{"compound": "Cr2B", "space_group": "I4/mcm", "system": "(101) surface, 9.8 Å film", "method": "MACE-MPA-0 (machine-learned potential)", "specific surface energy [J/m²]": 3.18}